rev-vdW-DF2 run on elementary step SiHF3* → SiF3* + H* at the Co/Si-terminated (110) surface of CoSi2 (remark: it probably has a faster way to split) finished: Si-H distance in the transition state (breaking bond) = 1.60 Å, magnitude of the transition state's imaginary frequency (rigid slab) = 183 cm-1, net Bader charge on the adsorbate in the transition state = -0.26 e, zero-point correction to the forward barrier = -0.09 eV
r2SCAN on HSE06 geometries run on rutile titanium dioxide in P42/mnm, No. 136, iridium replacing titanium, charge +3, spin 1, about D2h symmetry, nucleus: O with 3 Ti at 1.94 to 1.98 Å, 3.54 Å from the atom with the most spin, mean of 4 alike (remark: the ground state is unsure; in a test radical the isotropic part was over 25% off the all-electron value) finished: isotropic ¹⁷O hyperfine coupling a = -1.74 MHz, axial ¹⁷O hyperfine coupling b (A∥ = a + 2b) = -0.77 MHz